Computed values

compound, symmetry, system, theory, remark, result
NiCoGe2, Pmn2_1, "(010) face, 16.0 Å film", RPBE, -, electronic density of states near the Fermi level (within about 0.2 eV) 0.684 states/eV per atom
NiAl4, I4/m, -, PBE+D2, -, electronic density of states near the Fermi level (within about 0.2 eV) 0.401 states/eV per atom
Al4P2S3, P-6m2, "(11-20) face, 11.3 Å film", DFT-PBE, -, electronic density of states near the Fermi level (within about 0.2 eV) 0.165 states/eV per atom
TiSSe, P6_3mc, "isolated sheet, 4 layers", r²SCAN+rVV10, -, electronic density of states near the Fermi level (within about 0.2 eV) 0.196 states/eV per atom
Li3Ga2, R-3m, "(0001) surface, 18.4 Å film", r²SCAN+D3(BJ), -, electronic density of states near the Fermi level (within about 0.2 eV) 0.328 states/eV per atom
TlCu2Te2, I4/mmm, -, DFT-PBE, -, electronic density of states near the Fermi level (within about 0.2 eV) 0.350 states/eV per atom
C54 TiSi2, -, "(001) face, 10.6 Å film", DFT-PBEsol, -, electronic density of states near the Fermi level (within about 0.2 eV) 0.585 states/eV per atom
TaN, P-62m, "(10-10) surface, 16.3 Å film", revPBE, -, electronic density of states near the Fermi level (within about 0.2 eV) 0.227 states/eV per atom
CrTaO4, Cmmm, "(010) surface, 13.1 Å film", DFT-PBEsol, -, electronic density of states near the Fermi level (within about 0.2 eV) 0.140 states/eV per atom; spin polarisation near the Fermi level 99.83 %; max. atomic spin moment ms 2.786 μB
ScLaGe, I4/mmm, -, DFT-r2SCAN, -, electronic density of states near the Fermi level (within about 0.2 eV) 1.198 states/eV per atom
Td-WTe2, -, "isolated sheet, 2 layers", DFT-r2SCAN, -, electronic density of states near the Fermi level (within about 0.2 eV) 0.148 states/eV per atom
Ru3Mo, P6_3/mmc, "(0001) face, 12.9 Å film", DFT (LDA), -, electronic density of states near the Fermi level (within about 0.2 eV) 0.939 states/eV per atom
Ta2LiS4, P-3m1, "isolated sheet, 1 layer", DFT (LDA), -, electronic density of states near the Fermi level (within about 0.2 eV) 0.366 states/eV per atom
CoCuSi2, Pmn21, "(100) surface, 5.1 Å film", DFT-PBEsol, -, electronic density of states near the Fermi level (within about 0.2 eV) 0.482 states/eV per atom
TaHf, R-3m, "(11-20) face, 6.1 Å film", DFT-PBE, -, electronic density of states near the Fermi level (within about 0.2 eV) 1.205 states/eV per atom
Sn2Ag, Fm-3m, "(111) face, 15.7 Å film", DFT-PBE, doubtful, electronic density of states near the Fermi level (within about 0.2 eV) 0.587 states/eV per atom